Calculated properties

an extra Li atom in amorphous HfAl2O5, charge +1, mean over cells / r²SCAN (remark: a learned potential made the glass) / Bader atomic charge of Li at the TS of the hop 0.89 e / transition-state total magnetic moment for migration 0.0 μ_B / distance from Li to its nearest atom at the transition state of migration 1.80 Å / elastic strain energy of the glass network at the migration transition state 1.48 eV